DFT results

Al vacancy near the Si₃N₄/polar-Al₀.₂₅Ga₀.₇₅N interfaces, d = 3.9 Å from interface 2 into Al₀.₂₅Ga₀.₇₅N, (000-1) N-face of Al₀.₂₅Ga₀.₇₅N abutting Si₃N₄, NN: 4 N
functional: HSE06
remark: one site in one model; a nearby site is lower; a lower state of another sort isn't counted; this method missed its lab check
-1/-2 CTL relative to the Al₀.₂₅Ga₀.₇₅N VBM: 2.13 eV
EC − Et (-1/-2, Al₀.₂₅Ga₀.₇₅N): 1.59 eV
defect level (-1/-2) above EV of a-Si₃N₄: 1.70 eV
conduction band minimum of amorphous Si₃N₄ minus the (-1/-2) charge transition level: 2.74 eV